Simulation summary

Compound; Space group; Functional; Imaginary part of the interband dielectric function at 0.5 eV; Imaginary part of the interband dielectric function at 0.75 eV; Imaginary part of the interband dielectric function at 1 eV; Imaginary part of the interband dielectric function at 1.25 eV; Imaginary part of the interband dielectric function at 1.5 eV; Imaginary part of the interband dielectric function at 2 eV
La3Pt2In3; P-62m; r2SCAN meta-GGA; 69; 50; 39; 36; 29; 13